When the (1 0 1) facet of nickel boride Ni2B [I4/mcm, #140] (slab thickness = 6.5 Å) is calculated with PET-OMat-S (machine-learned potential), the surface energy is 2.28 J/m2.